Simulation summary

Within r²SCAN on HSE06 geometries, the nitrogen-oxygen pair (N_P–O_P) in zinc-blende gallium phosphide (F-43m) (charge 0, spin 1/2, about Cs symmetry, nucleus: P with 4 Ga at 2.35 to 2.43 Å, 2.43 Å from the atom with the most spin, mean of 2 alike) is found to have a net spin on the atom (in its Voronoi cell) of 0.071 electrons.
Within rev-vdW-DF2, the band of the in-plane vibration of H bonded to three Rh (the lower in wavenumber of 2 such; one mode per cell) at the reacting site before the step Cl* + H* → HCl (earlier: HCl dissociates at a bond to H) on clean Rh(111) surface (1.0 nm² cell) (remark: not checked against measurements) is found to have an infrared intensity (per cell, field normal to the surface) of 0.0 km/mol.
The reaction Sb(CH3)3(g) → Sb(CH3)2* + CH3* (dissociative adsorption; the two halves go to facing atoms of two dimer rows) at whichever two nearby dimer atoms give the lowest path (bare Ge and bare Ge) on clean Ge(001)-(2×1) (2.56 nm² cell) was studied in r²SCAN+rVV10 (remark: this method missed its lab check on barriers), where its activation barrier (from the adsorbed state) equals 1.15 eV, its transition-state energy (relative to the separated reactants) equals -0.35 eV and its reverse barrier equals 1.45 eV.
Within rev-vdW-DF2, SiHN(C(CH3)(NCH3))(CH3)(ads) → SiN(C(CH3)(NCH3))(CH3)(ads) + H(ads) on NiSi(010) with Ni/Si termination (axes b < a < c) (remark: not checked against measurements) is found to have a reaction energy (each species adsorbed separately) of -0.22 eV.